DFT results

MS2 predicts that B₂Al₄P₅As [P3m1] (ε_biax = +1.5% in the (0001) plane, all other strains zero) has a theoretical smallest direct gap of 1.146 eV.
HISS gives Cs₂TeBr₄I₂ [I4/mmm] a theoretical smallest direct gap of 2.811 eV, a hole mass (harmonic mean over directions) of 0.970 m_e, a shear modulus (Hill average) of 4.91 GPa, a Young's modulus (Hill average) of 12.41 GPa, a Poisson's ratio (Hill average) of 0.262 and a longitudinal speed of sound in a polycrystal of 1.871 km/s.
HSE06 gives NaSe (disodium diselenide) [P1̄] a theoretical smallest direct gap of 2.150 eV.
HSE06 gives CuHg₂InSe₄ (copper mercury indium selenide) [Cm] a theoretical smallest direct gap of 0.298 eV.